Simulation summary

ZrTe2O8 (P-3m1) / PBE0@PBE / computed minimum direct band gap 5.222 eV